Formula  Symmetry  Theory  Result
CaAu2GeS4  I222  r2SCAN+rVV10  field gradient Vzz (Ca) -3.53 ×10²¹ V/m²; field gradient's asymmetry (Ca) 0.17; quadrupole coupling size (Ca) 3.48 MHz; highest NQR line (Ca) 0.743 MHz; field gradient Vzz (Ge) -0.57 ×10²¹ V/m²; field gradient's asymmetry (Ge) 0.88
Ba7Al3N2  P2/m  r²SCAN  nearest neighbours (Ba–N) 2.48 Å; nearest neighbours (Al–Al) 2.82 Å; nearest neighbours (Ba–Al) 3.64 Å
LaIrSn  Pnma  r²SCAN  mean Bader charge (La) 1.45 e; mean Bader charge (Ir) -1.61 e; mean Bader charge (Sn) 0.15 e
LiBaScCl6  P-31c  r2SCAN+rVV10  mean electron mass 16.00 electron masses
HfAuZn4  P6/mmm  r²SCAN  shear modulus 44.3 GPa; Young's modulus 118 GPa; Poisson ratio 0.34; density 11.2 g/cm³; hydrostatic bulk modulus 120 GPa; universal anisotropy index 1.2
ScRuZn  Imma  r²SCAN  permittivity at 633 nm (ε1) -5.2; permittivity at 633 nm (ε2) 22
MoRh  P4/mmm  r²SCAN  mean Bader basin volume (Mo) 13.4 Å³; mean Bader basin volume (Rh) 15.5 Å³
BaZn2(PO4)2  R-3  r2SCAN shifted to the HSE06 gap  onset of direct absorption at 1 per μm 7.22 eV; theoretical onset above band gap 1.09 eV; onset of direct absorption at 10 per μm 7.84 eV; direct absorption at 589 nm 0.00 per μm; efficiency of an ideal solar cell 0.5 μm thick by direct absorption 0.0 %
ScZn4Ga2  Cmmm  r²SCAN  reflectance (450 nm) 62 %; reflectance (550 nm) 62 %; reflectance (633 nm) 59 %; reflectance (650 nm) 60 %
TiV2B6  P6/mmm  r²SCAN  resistivity times mean free path along worst axis 10.0 ×10⁻¹⁶ Ω m²
ScIr2Zn  P4/mmm  r²SCAN  quadrupole coupling size (Zn) 1.24 MHz; highest NQR line (Zn) 0.373 MHz
TlOsOBr4  C2/m  r2SCAN+rVV10  reflectance (450 nm) 23 %; reflectance (550 nm) 26 %; reflectance (633 nm) 27 %; reflectance (650 nm) 27 %